compound, symmetry, theory, result
ReBe22, No. 227, r²SCAN, number of 5d electrons per rhenium atom in filled states 6.1; Re 5d-band center vs. EF (occupied states) -3.13 eV
Zr4CBi2N, No. 164, r²SCAN, number of 6p electrons per bismuth atom in filled states 3.4; Bi 6p-band center vs. EF (occupied states) -3.24 eV; number of 2p electrons per nitrogen atom in filled states 4.0; N 2p-band center vs. EF (occupied states) -5.18 eV